Calculated properties

With LDA on r²SCAN+rVV10 geometries, we obtain for a slab model of the monoclinic Hf0.5Zr0.5O2 (011) surface (P21/c, free-standing, 8 cation layers) (Hf and Zr in alternate planes, 1×2 cell, bare) (remark: not checked against measurements) a γ_surf (mean of both faces) of 1.76 J m-2, a ΔE_tot w.r.t. the bulk P21/c phase of 515.4 meV per cation and an absolute vacuum-level difference between the two surfaces of 0.00 eV.